First-principles data

O-vacancy defect near the interface of an amorphous ZrO₂ film on amorphous Al₂O₃, 0.9 Å from interface 1 in a-Al₂O₃, coordinated by 2 Al and 1 Zr by TASK (remark: one site in one model; a metastable level in HSE06; includes a wider rearrangement of the stack; not converged with the cell's size; the same calculation in HSE06 missed its lab check) => +1/0 CTL referenced to the VBM of amorphous ZrO₂ 3.53 eV